Computed values

r2SCAN predicts that Al1 Co3 O6 (R-3) has a lattice contribution to the thermal conductivity at 300 K, maximized over direction (Boltzmann equation, r2SCAN functional) of 51.58 W/(m·K).